DFT results

Task: estimate the r2SCAN result for orthorhombic Cs₂CaCl₄ (Pbam).
Answer: electronic permittivity by r2SCAN 2.51

Task: estimate the r2SCAN result for Rb3Bi2Br9 (P1).
Answer: electronic permittivity by r2SCAN 3.29

Q: What does r2SCAN give for RhNbO4 (P21)?
A: The electronic permittivity by r2SCAN is 8.81.

Task: estimate the r2SCAN result for CdAlSbTe (R3m).
Answer: electronic permittivity by r2SCAN 8.96